Computed values

r2SCAN predicts that rock-salt KF (at 10 GPa) has a cell parameter a of 5.011 angstrom, a calculated density of 3.067 g/cc, a mean nearest-neighbour distance of 2.505 angstrom, a distance from fluorine to the closest atom in its first coordination shell of 2.505 angstrom, a distance from fluorine to the furthest atom in its first coordination sphere of 2.505 angstrom and a volume strain ε$_V$ of -16.30 %. Experiment gives KF (Fm-3m) at ambient pressure a = 5.33 Å. Experiment gives KF (cubic, Fm-3m) at ambient pressure a density of 2.48 g/cm³ (298 K).